Crystal  Space group  Method  Result
K2TlRhBr6  R-3, #148  r2SCAN+rVV10  Rh 4d-band center vs. VBM (occupied states) -1.86 eV; bromine 4p occupation number per atom 5.4; Br 4p-band center vs. VBM (occupied states) -2.05 eV
RbYCdCl6  P-31c, #163  r2SCAN+rVV10  Cl 3p-band center vs. VBM (occupied states) -1.05 eV
Rb2Pb3Br8  C2/m, #12  r2SCAN+rVV10  Br 4p-band center vs. VBM (occupied states) -1.38 eV
PbFeBrCl4  P-1  r2SCAN+U+rVV10  Br 4p-band center vs. VBM (occupied states) -0.79 eV; chlorine 3p occupation number per atom 5.5; Cl 3p-band center vs. VBM (occupied states) -1.98 eV